Task: estimate the r²SCAN on r²SCAN+rVV10 geometries result for a free-standing Hf₀.₅Zr₀.₅O₂ slab (parent phase: monoclinic P21/c, orientation: (001), cation layers: 6) (Hf and Zr in alternate planes, 2×1 cell, bare, doped with 2 N for O and 1 O vacancy per 53 Å² cell, dopants in the middle layers) (remark: not checked against measurements; the doped film is only metastable; its sign can depend on which middle layer the dopants took).
Answer: change on doping in the vacuum-level step (face with the higher vacuum level before doping minus face with the lower vacuum level before doping) 0.31 eV

Task: estimate the r²SCAN ΔSCF on r²SCAN+rVV10 geometries result for an O atom (bonded to P, and to Ru of the surface) of intact adsorbed BuPO3H2 on (0001) face of ruthenium with 25% of its hcp hollows filled by oxygen in a 2×2 superstructure (coverage 0.57 × 10¹⁴ cm⁻²) (remark: its lab check passed, but had no case like this).
Answer: core-level O 1s binding energy (from the Fermi level, calibrated to one measured line) 531.10 eV